Simulation summary

| crystal | space group | system | experimental value | functional | remark | result |
|---|---|---|---|---|---|---|
| Mo3InTe3 | #176 | - | band gap = 0 eV (a metal, no gap) | DFT-LDA | - | theoretical Eg 0.0 eV |
| CsBi2 | #227 | - | - | GGA-PBEsol | doubtful | D(E) averaged from about 0.4 eV below to about 0.4 eV above EF 0.465 states/eV per atom |
| ZrTiSi2 | #11 | Al-on-Si substitution (Al_Si) (next to 2 Si, 3 Ti and 4 Zr), x_Al = 25% | - | GGA-PBEsol | - | D(E) averaged from about 0.4 eV below to about 0.4 eV above EF 0.456 states/eV per atom |
| GaN | - | (110) film, around 11 angstroms thick, outermost gallium swapped out for boron | - | GGA-PBE | - | electron affinity χ 4.9 eV |
| Mo4S4SeTe3 | #156 | - | - | PBE+D3(BJ) | - | D(E) averaged from about 0.4 eV below to about 0.4 eV above EF 0.083 states/eV per atom |
| CaMgH4 | #11 | - | - | PBE+D4 | - | ε∞ (isotropic average) 4.558; orientationally averaged refractive index in the long-wavelength limit 2.135 |
| (010) WMn surface | #35 | 8.5 Å thin film | - | r²SCAN | doubtful: it includes the strain energy of another functional's geometry | surface energy 2.8 J/m2 |
| β-GaS | #194 | sheet, number of layers: 3 | - | HSE06@PBE | - | electron affinity χ 3.7 eV |